* YThMn4Ge4 (P4/mmm): r²SCAN mean atomic volume 18.5 Å3/atom
* tetragonal KAlTe2 (I4/mcm): r²SCAN E_f -0.96 eV atom⁻¹
* cubic Sc16Cu32Ga15Si (Im-3m): r²SCAN modulus of rigidity 40 GPa, Young's modulus of elasticity 109 GPa
* YBiTe3 (R3m): r2SCAN+D4 E_f -0.95 eV atom⁻¹
* orthorhombic La2Cu9In3 (Pnnm): r²SCAN E_f -0.24 eV atom⁻¹
* orthorhombic Ca7Mg24SnO32 (Fmmm): r2SCAN0 computed band gap 4.13 eV
* InSb3Se6 (R3m): HSE06+D3 computed Eg^dir 0.36 eV, crystal density 6.28 g/cm³, formation energy with respect to competing phases 17 meV atom⁻¹
* tetragonal Sc8PtIn23 (P4/mmm): r²SCAN crystal density 7.49 g/cm³, formation energy with respect to competing phases 14 meV atom⁻¹, energy of cohesion 3.34 eV atom⁻¹, electronic DOS g(EF) 0.35 per eV per atom